We ran optB88-vdW on NbCo$_2$ (P6$_3$/mmc) (+1.6% (0001) biaxial strain) and found that its density of states within about 0.4 eV of the Fermi level is 1.498 states/eV per atom, its spin polarisation near the Fermi level is -4.92 % and its largest spin moment on one atom is 0.588 μB.

We ran DFT-HSE06 on alpha-Mg$_2$C$_3$ (at 12 GPa) and found that its longest distance from C to its first shell of neighbours is 1.308 Å and its change in volume is -9.782 %.

We ran DFT-PBEsol on MnFeCo$_2$Pd$_6$ (P2$_1$/m) (lattice fixed to that of MnFeCo$_2$Ni$_6$) and found that its density of states within about 0.4 eV of the Fermi level is 1.069 states/eV per atom, its spin polarisation near the Fermi level is -4.69 % and its largest spin moment on one atom is 2.617 μB.

We ran DFT-HSE06 on Ag$_4$Au$_5$Pd (P2/m) and found that its calculated band gap is 0.00 eV.

We ran DFT (LDA) on CBrN (Pmmn) (remark: doubtful: it relaxed to a cell whose proportions differ from the given one's by over 8%) and found that its formation energy is 0.41 eV per atom. In the lab, CBrN (Pmmn) shows a formation enthalpy of 33.58 kcal/mol (298 K).

We ran DFT-r2SCAN on KNaPo (P4/nmm) and found that its mean electron effective mass is 0.19 electron masses.

When HfTe$_3$Se (Ama2) is calculated with DFT-r2SCAN, the bulk modulus is 32 GPa.

When NbW (I41/amd) is calculated with vdW-DF3-opt2, the volume is 16.6 Å³ per atom.